TiWBC (Cmcm), (101) surface; r²SCAN; work function 4.3 eV
perovskite-type YRh3B (Pm-3m); r²SCAN (remark: the magnetic order is undecided); largest atomic moment 0.19 μB; magnetisation 0.09 T; size of the spin polarisation at Fermi level 3 %; lead of parallel spins over the best other order 2 meV per magnetic atom
Y2Pt5Ga4 (Pnnm), interstitial He; r²SCAN (remark: in a cell of 44 atoms); binding energy of one added He atom -1.03 eV; volume that one added He atom takes up 3.0 Å³
MnRh2Ga2Al2 (#166); r²SCAN; largest atomic moment 3.54 μB; magnetisation 0.00 T; size of the spin polarisation at Fermi level 0.00 %; lead of parallel spins over the best other order -15 meV per magnetic atom